{"formula": "BaUSi2O8", "sg": "Cmcm, no. 63", "case": "neutral O interstitial (O_i), 24-atom cell, from the pure elements", "xc": "SCAN+rVV10", "remark": "doubtful: it includes the strain energy of another functional's geometry", "energy of formation [eV]": 2.8}
{"formula": "In2AlP3", "sg": "Pm, no. 6", "case": "Si substituting for Al (Si_Al) (site 2 of 2), 1 in 4", "xc": "PET-OMAD-S (machine-learned potential)", "substitution energy [eV]": 1.1}